Calculated properties

[DFT-LDA] polar o-HfO2 with 6.25% of the cations replaced by Y, placed by filling adjacent cation planes normal to its b axis in turn, and 1.56% of the O sites vacant for compensation, σ = 0, Hf30Y2O63 simulation cell, monodomain, direction 1 = longest axis, direction 3 = +P defined from the fluorite structure (remark: not checked against measurements): piezoelectric coefficient d33 = -3.1 pm/V, piezoelectric coefficient d31 = -1.0 pm/V, piezoelectric coefficient d32 = -2.2 pm/V, piezoelectric coefficient d15 = -1.6 pm/V, piezoelectric coefficient d24 = 7.4 pm/V, thin-film piezoelectric coefficient d33,f along c, substrate-clamped = -4.18 pm/V
[r²SCAN] wurtzite GaN with P on 8.33% of the anion sites, stress-free, Ga48P4N44 cell, single domain (remark: the same calculation in r2SCAN+rVV10 missed its lab check): piezoelectric coefficient d33 = 2.3 pm/V, piezoelectric coefficient d31 = -1.2 pm/V, piezoelectric coefficient d15 = -2.6 pm/V, thin-film piezoelectric coefficient d33,f along c, substrate-clamped = 1.74 pm/V
[DFT-LDA] polar Pca2₁ phase of HfO2 with 12.5 cat.% Y and 6.25 cat.% Mo, fully relaxed, one Hf26Y4Mo2O64 special quasirandom structure (SQS), single-domain, x_1 along the long axis and x_3 along P, with P referenced to fluorite (remark: not checked against measurements): piezoelectric coefficient d33 = -3.1 pm/V, piezoelectric coefficient d31 = -2.9 pm/V, piezoelectric coefficient d32 = -2.0 pm/V, piezoelectric coefficient d15 = -2.6 pm/V, piezoelectric coefficient d24 = 8.5 pm/V, thin-film piezoelectric coefficient d33,f along c, substrate-clamped = -4.73 pm/V
[HSE] polar Pca2₁ phase of HfO2 with 3.12 cat.% Ba and 3.12 cat.% W, fully relaxed, one Hf30BaWO64 special quasirandom structure (SQS), single-domain, x_1 along the long axis and x_3 along P, with P referenced to fluorite (remark: not checked against measurements): piezoelectric coefficient d33 = -2.5 pm/V, piezoelectric coefficient d31 = -11.2 pm/V, piezoelectric coefficient d32 = -0.4 pm/V, piezoelectric coefficient d15 = -6.4 pm/V, piezoelectric coefficient d24 = 6.0 pm/V, thin-film piezoelectric coefficient d33,f along c, substrate-clamped = -4.72 pm/V
[r²SCAN] polar Pca2₁ phase of HfO2 with 3.12 cat.% Ca and 6.25 cat.% Ta, fully relaxed, one Hf29Ta2CaO64 special quasirandom structure (SQS), single-domain, x_1 along the long axis and x_3 along P, with P referenced to fluorite (remark: not checked against measurements): piezoelectric coefficient d33 = -1.5 pm/V, piezoelectric coefficient d31 = -4.1 pm/V, piezoelectric coefficient d32 = -1.7 pm/V, piezoelectric coefficient d15 = -3.1 pm/V, piezoelectric coefficient d24 = 7.0 pm/V, thin-film piezoelectric coefficient d33,f along c, substrate-clamped = -3.14 pm/V
[r2SCAN+rVV10] wurtzite-type ZnO with sodium substituted on 25% and boron on 25% of the cation sites, no applied stress, one SQS realization with cell contents Zn24Na12B12O48, uniformly poled (one domain) (remark: this method missed its lab check; uncertain, as one strain is very soft): piezoelectric coefficient d33 = 19.6 pm/V, piezoelectric coefficient d31 = -7.8 pm/V, piezoelectric coefficient d15 = -14.3 pm/V
[GGA-PBEsol] polar orthorhombic Pca21 phase of ZrO2 in which aluminum replaces 12.5% of the cations, filling consecutive cation planes normal to c one at a time, and 3.12% of the oxygen atoms are removed for charge balance, σ = 0, Zr28Al4O62 simulation cell, monodomain, direction 1 = longest axis, direction 3 = +P defined from the fluorite structure (remark: not checked against measurements; uncertain, as one strain is very soft): piezoelectric coefficient d33 = -1.8 pm/V, piezoelectric coefficient d31 = -3.8 pm/V, piezoelectric coefficient d32 = -2.6 pm/V, piezoelectric coefficient d15 = -6.7 pm/V, piezoelectric coefficient d24 = 20.3 pm/V
[GGA-PBEsol] wurtzite-type ZnS with cadmium substituted on 4.17% of the cation sites, no applied stress, one SQS realization with cell contents Zn46Cd2S48, uniformly poled (one domain) (remark: not checked against measurements): piezoelectric coefficient d33 = 2.1 pm/V, piezoelectric coefficient d31 = -1.4 pm/V, piezoelectric coefficient d15 = -3.8 pm/V, thin-film piezoelectric coefficient d33,f along c, substrate-clamped = 1.25 pm/V
[r²SCAN] polar orthorhombic (Pca21) Hf0.5Zr0.5O2 with Al on 3.12% of the cation sites and H on 1.56% of the anion sites, stress-free, one quasi-random Zr16Hf15AlO63H cell, single domain, axis 1 the long one and 3 along the polarization as counted from fluorite (remark: not checked against measurements): piezoelectric coefficient d33 = -2.2 pm/V, piezoelectric coefficient d31 = -3.9 pm/V, piezoelectric coefficient d32 = -2.2 pm/V, piezoelectric coefficient d15 = -3.8 pm/V, piezoelectric coefficient d24 = 7.6 pm/V, thin-film piezoelectric coefficient d33,f along c, substrate-clamped = -3.93 pm/V
[DFT-LDA] vacancy-compensated Eu-doped Pca2₁ Hf0.5Zr0.5O2, Eu on 12.5% of cation sites and vacancies on 3.12% of O sites, fully relaxed, one Hf14Zr14Eu4O62 special quasirandom structure (SQS), single-domain, x_1 along the long axis and x_3 along P, with P referenced to fluorite (remark: not checked against measurements): piezoelectric coefficient d33 = -2.3 pm/V, piezoelectric coefficient d31 = 2.9 pm/V, piezoelectric coefficient d32 = -3.3 pm/V, piezoelectric coefficient d15 = 4.3 pm/V, piezoelectric coefficient d24 = 13.1 pm/V, thin-film piezoelectric coefficient d33,f along c, substrate-clamped = -2.49 pm/V
[r2SCAN+rVV10] polar orthorhombic (Pca21) Hf0.25Zr0.75O2 with Ga on 12.5% of the cation sites and compensating vacancies on 3.12% of the O sites, stress-free, one quasi-random Zr21Hf7Ga4O62 cell, single domain, axis 1 the long one and 3 along the polarization as counted from fluorite (remark: not checked against measurements; the polar phase is strongly distorted; uncertain, as one strain is very soft): piezoelectric coefficient d33 = -2.1 pm/V, piezoelectric coefficient d31 = 0.8 pm/V, piezoelectric coefficient d32 = -5.1 pm/V, piezoelectric coefficient d15 = -1.5 pm/V, piezoelectric coefficient d24 = 15.4 pm/V
[HSE] polar orthorhombic (Pca21) Hf0.5Zr0.5O2 with Sc on 3.12% of the cation sites and H on 1.56% of the anion sites, stress-free, one quasi-random Zr16Hf15ScO63H cell, single domain, axis 1 the long one and 3 along the polarization as counted from fluorite (remark: not checked against measurements): piezoelectric coefficient d33 = -1.5 pm/V, piezoelectric coefficient d31 = -3.8 pm/V, piezoelectric coefficient d32 = -2.0 pm/V, piezoelectric coefficient d15 = -3.6 pm/V, piezoelectric coefficient d24 = 6.0 pm/V, thin-film piezoelectric coefficient d33,f along c, substrate-clamped = -3.12 pm/V